Simulation summary

1. Ni1 O4 Te1 (P21/c, #14), at T = 600 K: r2SCAN+U ω at 50% κ_ph accumulation (100 nm grains) 108 1/cm, ω at 90% κ_ph accumulation (100 nm grains) 233 1/cm
2. zinc-blende BP, holes: r2SCAN with spin–orbit coupling 900 K Seebeck coefficient when doped to 1e+18 carriers per cubic centimeter 658 uV/K, 900 K Seebeck coefficient when doped to 1e+19 carriers per cubic centimeter 461 uV/K, 900 K Seebeck coefficient when doped to 1e+20 carriers per cubic centimeter 267 uV/K, 900 K Seebeck coefficient when doped to 1e+21 carriers per cubic centimeter 101 uV/K
3. PtSi3P2 (P1), electrons: HSE06 with spin–orbit coupling 900 K Seebeck coefficient when doped to 1e+18 carriers per cubic centimeter -546 uV/K, 900 K Seebeck coefficient when doped to 1e+19 carriers per cubic centimeter -361 uV/K, 900 K Seebeck coefficient when doped to 1e+20 carriers per cubic centimeter -198 uV/K, 900 K Seebeck coefficient when doped to 1e+21 carriers per cubic centimeter -101 uV/K
4. CsCl-type IrGa (Pm-3m): PBEsol with spin–orbit coupling ħω_max 31 meV
5. BaAu2F8 (barium gold fluoride) (I-4, #82): DFT-HSE06 high-frequency dielectric constant 2.47, n 1.57, birefringence 0.097, sub-gap reflectivity R 0.049, electronic polarizability 14.1 Å³ per formula unit
6. Rb2SnSi3O9 (P63/m): DFT-r2SCAN square root of the per-axis mean-square displacement (MSD) of Rb at 0 K 0.050 Å, square root of the per-axis mean-square displacement (MSD) of Sn at 0 K 0.031 Å, square root of the per-axis mean-square displacement (MSD) of Si at 0 K 0.041 Å, square root of the per-axis mean-square displacement (MSD) of O at 0 K 0.060 Å
7. Ge1 In2 Li2 Se6 (Cc, #9): r2SCAN+rVV10 and r2SCAN centre of the most intense infrared absorption band 307 1/cm, intensity of the strongest infrared line 392 km/mol, combined IR intensity of all vibrational modes 2681 km/mol, largest ω_LO among the polar modes 331 1/cm
8. As4 Cd1 In4 S1 (R3m, #160), holes: HSE06 with spin–orbit coupling peak τ-scaled power factor σS²/τ at 300 K under the constraint abs(S) ≥ 100 μV K⁻¹ 2.1 ×10¹⁰ W/(m K² s), peak τ-scaled power factor σS²/τ at 600 K under the constraint abs(S) ≥ 100 μV K⁻¹ 7.4 ×10¹⁰ W/(m K² s), peak τ-scaled power factor σS²/τ at 900 K under the constraint abs(S) ≥ 100 μV K⁻¹ 17 ×10¹⁰ W/(m K² s)
9. D019 WIr3, at T = 600 K: DFT-r2SCAN (remark: metallic, and in good metals electrons carry most of the heat; by r2SCAN, their part is 41 W/(m K) at 300 K; the lattice part leaves out scattering by electrons, so may be too high) a-axis lattice thermal conductivity 8.9 W/(m K), LTC along the b-axis 8.9 W/(m K), c-axis lattice thermal conductivity 15 W/(m K)
10. SrRu2O8 (strontium ruthenium oxide) (R-3, #148): DFT-r2SCAN phonon contribution to the Helmholtz free energy (T = 50 K) 62 meV/atom, phonon contribution to the Helmholtz free energy (T = 100 K) 58 meV/atom, phonon contribution to the Helmholtz free energy (T = 200 K) 42 meV/atom, phonon contribution to the Helmholtz free energy (T = 298 K) 18 meV/atom, phonon contribution to the Helmholtz free energy (T = 600 K) -93 meV/atom, phonon contribution to the Helmholtz free energy (T = 1000 K) -294 meV/atom
11. WMoS4 (tungsten molybdenum sulfide) (P-3m1, #164), holes: HSE06 with spin–orbit coupling 900 K Seebeck coefficient when doped to 1e+18 carriers per cubic centimeter 580 uV/K, 900 K Seebeck coefficient when doped to 1e+19 carriers per cubic centimeter 385 uV/K, 900 K Seebeck coefficient when doped to 1e+20 carriers per cubic centimeter 200 uV/K, 900 K Seebeck coefficient when doped to 1e+21 carriers per cubic centimeter 82 uV/K
12. Ca3 Ge5 O14 Zn1 (P321, #150), electrons: HSE06 with spin–orbit coupling 900 K Seebeck coefficient when doped to 1e+18 carriers per cubic centimeter -516 uV/K, 900 K Seebeck coefficient when doped to 1e+19 carriers per cubic centimeter -320 uV/K, 900 K Seebeck coefficient when doped to 1e+20 carriers per cubic centimeter -142 uV/K